We ran HSE06 ΔSCF on r²SCAN+rVV10 geometries on a surface Sr atom (bonded to 8 O; 1.6 Å below the surface's top heavy atom; one of 8 alike) of hydroxylated tetragonal SrTiO3(001), SrO-ended, with 3.3 OH that bridge two Sr and 3.3 lattice OH per nm² (remark: its lab check passed, but had no case like this; the real surface's full reconstruction is left out; the surface is metastable, as it has a lower form) and found that its core-level Sr 3d5/2 binding-energy shift (relative to the substrate's own line) is 0.62 eV.